Simulation summary

Q: What does r²SCAN give for the (11-20) surface of HgZn2S3 (space group P3m1) (9.7 Å film)?
A: The surface formation energy is 0.36 J/m2.